Calculated properties

r2SCAN+rVV10 run on trigonal Se2Ta2Te4W (space group P3m1), neutral Ta-on-Te antisite (site 3 of 4), 36-atom cell (remark: doubtful: the result may have an error that comes from the set-up or the analysis) finished: mean outward shift of the defect site's first shell of neighbours = -0.213 Å
r²SCAN run on trigonal Al5AsInN5 (space group P3m1), neutral N vacancy (site 2 of 5), 36-atom cell finished: mean outward shift of the defect site's first shell of neighbours = 0.010 Å, largest shift of a host atom = 0.108 Å